Calculated properties

compound	case	method	remark	result
Ir in place of one Si atom 3.1 Å below the Ni-terminated δ-Ni2Si(100) surface	axes b < a < c	BEEF-vdW on rescaled rev-vdW-DF2 geometries	the same calculation in rev-vdW-DF2 missed its lab check on pure metals; a whole plane shifted sideways, so it may depend on the slab's size	segregation energy (from the like site 3.5 Å deep, negative if this site is favored) -0.21 eV
H substituting for one Co atom at a depth of 0.9 Å in Co/Si-terminated CoSi(100)	H at the side of the vacancy, vacancy formation included	r2SCAN+rVV10 on rescaled rev-vdW-DF2 geometries	the same calculation in rev-vdW-DF2 missed its lab check on pure metals; the slab may have a lower magnetic state	segregation energy (from the like site 4.3 Å deep, negative if this site is favored) -0.89 eV
niobium incorporated at one Si lattice site 1.5 Å beneath the IrSi(011) surface (Si-terminated)	cell edges b₀ < a₀ < c₀	rev-vdW-DF2	this method missed its lab check on pure metals; a whole plane shifted sideways, so it may depend on the slab's size; reference state: a whole plane shifted sideways, so it may depend on the slab's size	segregation energy (from the like site 4.5 Å deep, negative if this site is favored) 0.07 eV